| crystal | space group | functional | result |
|---|---|---|---|
| Ca3Ni2Ga2 | Pbcm | r2SCAN meta-GGA | plasma energy ħω_p 1.90 eV; RMS Fermi velocity 2.37 ×10⁵ m/s; bulk resistivity × electron mean free path 36.0 ×10⁻¹⁶ Ω m²; smallest intraband plasma frequency 1.18 eV; maximum plasma frequency 2.39 eV; product of bulk resistivity and mean free path (ρ0λ) along the optimal axis 25.0 ×10⁻¹⁶ Ω m² |
| Mg3Fe3P4O16 | P1, No. 1 | r2SCAN+U | ΔE to next VB (same spin) 0.24 eV; splitting between the highest spin-up and highest spin-down valence states 0.22 eV |